Calculated properties

Calculations on ordered Sn0.5Ge0.5Se0.5Te0.5 in Pmn2_1 with TASK yield a hole effective mass (harmonic mean over directions) of 0.285 m_e.